Calculated properties

* non-crystalline InGaZnO₄ formed by cooling at 3 kelvin per picosecond, Ga atom (bonded to 5 O; 3.39 Å from the defect) at an O vacancy (charge 0; the missing O was bonded to 1 Ga and 2 Zn; nearest metals Ga at 1.4 Å, Zn at 1.8 Å, Zn at 1.9 Å, Ga at 2.9 Å and Ga at 3.0 Å): LAK on r²SCAN geometries (remark: such values missed their lab check; a learned potential made the glass) ⁷¹Ga C_Q -5.9 MHz